When BiCoLa3 (R-3m) is calculated with PBEsol, the volume is 28.8 Å³/atom.
When Sc4As2PSe (P4/mmm) is calculated with LDA, the volume is 18.8 Å³/atom.
When PbCdSnSe3 (C2) is calculated with HSE06, the volume is 26.6 Å³/atom.
We ran PBEsol on PbSn2Cd3Na3K3S12 (C2) (remark: doubtful: it relaxed to a cell whose proportions differ from the given one's by over 8%) and found that its volume is 26.5 Å³/atom.
When ScAl2GaO6 (R3) is calculated with vdW-DF, the volume is 10.2 Å³/atom.
We ran PET-OMat-S (machine-learned potential) on Sc8P2As2BiSb3 (C2/m) and found that its volume is 22.8 Å³/atom.
When Li2KAs (Pmmn) is calculated with r2SCAN, the volume is 23.3 Å³/atom.
We ran PET-OMat-S (machine-learned potential) on PdNiCo10Mn8 (I4/mmm) and found that its volume is 11.7 Å³/atom.